With r2SCAN meta-GGA, we obtain for HfRh2Cu (Fm-3m) a C_abs/V of a small sphere in water (400–700 nm) of 14 μm²/μm³ and a C_abs/V of a small sphere in water (700–1350 nm) of 4.2 μm²/μm³.
With r2SCAN meta-GGA, we obtain for CaAg5Al7 (Imm2, No. 44) a C_abs/V of a small sphere in water (400–700 nm) of 9.8 μm²/μm³ and a C_abs/V of a small sphere in water (700–1350 nm) of 3.7 μm²/μm³.
Calculations on B2 HfRu (Pm-3m, No. 221) with r2SCAN meta-GGA yield a C_abs/V of a small sphere in water (400–700 nm) of 11 μm²/μm³ and a C_abs/V of a small sphere in water (700–1350 nm) of 4.6 μm²/μm³.
With r2SCAN meta-GGA, we obtain for Ca3CuGe3 (C2/m, No. 12) a C_abs/V of a small sphere in water (400–700 nm) of 11 μm²/μm³ and a C_abs/V of a small sphere in water (700–1350 nm) of 6.2 μm²/μm³.
With r2SCAN meta-GGA, we obtain for InTiSe2 (R-3m, No. 166) a C_abs/V of a small sphere in water (400–700 nm) of 28 μm²/μm³ and a C_abs/V of a small sphere in water (700–1350 nm) of 5.4 μm²/μm³.
With r2SCAN meta-GGA, we obtain for HfV4Mo (F-43m) a C_abs/V of a small sphere in water (400–700 nm) of 9.6 μm²/μm³ and a C_abs/V of a small sphere in water (700–1350 nm) of 3.1 μm²/μm³.
Calculations on ErNiSi3 (Cmmm, No. 65) with r2SCAN meta-GGA yield a C_abs/V of a small sphere in water (400–700 nm) of 12 μm²/μm³ and a C_abs/V of a small sphere in water (700–1350 nm) of 5.5 μm²/μm³.
Calculations on LaAcSn6 (P4/mmm, No. 123) with r2SCAN meta-GGA yield a C_abs/V of a small sphere in water (400–700 nm) of 13 μm²/μm³ and a C_abs/V of a small sphere in water (700–1350 nm) of 2.8 μm²/μm³.
With r2SCAN meta-GGA, we obtain for Zr2Bi (Cmcm, No. 63) a C_abs/V of a small sphere in water (400–700 nm) of 12 μm²/μm³ and a C_abs/V of a small sphere in water (700–1350 nm) of 4.7 μm²/μm³.
With r2SCAN meta-GGA, we obtain for Ca6O5F (C2/m, No. 12) a C_abs/V of a small sphere in water (400–700 nm) of 2.2 μm²/μm³ and a C_abs/V of a small sphere in water (700–1350 nm) of 43 μm²/μm³.
With r2SCAN meta-GGA, we obtain for WMo14Al (P4/mmm, No. 123) a C_abs/V of a small sphere in water (400–700 nm) of 9.2 μm²/μm³ and a C_abs/V of a small sphere in water (700–1350 nm) of 3.2 μm²/μm³.
With r2SCAN meta-GGA, we obtain for Pd2Bi2Te (Cmc2_1, No. 36) a C_abs/V of a small sphere in water (400–700 nm) of 15 μm²/μm³ and a C_abs/V of a small sphere in water (700–1350 nm) of 3.6 μm²/μm³.
Calculations on La3Mg3Pt2Au (P-62m, No. 189) with r2SCAN meta-GGA yield a C_abs/V of a small sphere in water (400–700 nm) of 24 μm²/μm³ and a C_abs/V of a small sphere in water (700–1350 nm) of 5.6 μm²/μm³.
With r2SCAN meta-GGA, we obtain for Sc6AuAl5 (Cmmm, No. 65) a C_abs/V of a small sphere in water (400–700 nm) of 16 μm²/μm³ and a C_abs/V of a small sphere in water (700–1350 nm) of 4.2 μm²/μm³.
Calculations on CaRh2 (P6_3/mmc, No. 194) with r2SCAN meta-GGA yield a C_abs/V of a small sphere in water (400–700 nm) of 15 μm²/μm³ and a C_abs/V of a small sphere in water (700–1350 nm) of 4.2 μm²/μm³.
Calculations on LaY2Ag (P4/mmm, No. 123) with r2SCAN meta-GGA yield a C_abs/V of a small sphere in water (400–700 nm) of 21 μm²/μm³ and a C_abs/V of a small sphere in water (700–1350 nm) of 5.1 μm²/μm³.
With r2SCAN meta-GGA, we obtain for Ca2RhC2 (P-3m1, No. 164) a C_abs/V of a small sphere in water (400–700 nm) of 18 μm²/μm³ and a C_abs/V of a small sphere in water (700–1350 nm) of 12 μm²/μm³.
With r2SCAN+rVV10, we obtain for Y4Se2S (R-3m, No. 166) a C_abs/V of a small sphere in water (400–700 nm) of 36 μm²/μm³ and a C_abs/V of a small sphere in water (700–1350 nm) of 10 μm²/μm³.
Calculations on MgPdAu (Cm) with r2SCAN meta-GGA yield a C_abs/V of a small sphere in water (400–700 nm) of 23 μm²/μm³ and a C_abs/V of a small sphere in water (700–1350 nm) of 4.6 μm²/μm³.
With r2SCAN meta-GGA, we obtain for ZrNb2Co (P21/m) a C_abs/V of a small sphere in water (400–700 nm) of 11 μm²/μm³ and a C_abs/V of a small sphere in water (700–1350 nm) of 3.3 μm²/μm³.
Calculations on Ni2IrB (Cmcm, No. 63) with r2SCAN meta-GGA yield a C_abs/V of a small sphere in water (400–700 nm) of 17 μm²/μm³ and a C_abs/V of a small sphere in water (700–1350 nm) of 3.6 μm²/μm³.
With r2SCAN meta-GGA, we obtain for Ca2Ir3AuGa4 (P-4m2, No. 115) a C_abs/V of a small sphere in water (400–700 nm) of 19 μm²/μm³ and a C_abs/V of a small sphere in water (700–1350 nm) of 4.6 μm²/μm³.
Calculations on La5Ru2Ir (I4/mcm) with r2SCAN meta-GGA yield a C_abs/V of a small sphere in water (400–700 nm) of 13 μm²/μm³ and a C_abs/V of a small sphere in water (700–1350 nm) of 3.8 μm²/μm³.
With r2SCAN+rVV10, we obtain for BiNi2Te2 (R-3m, No. 166) a C_abs/V of a small sphere in water (400–700 nm) of 17 μm²/μm³ and a C_abs/V of a small sphere in water (700–1350 nm) of 4.6 μm²/μm³.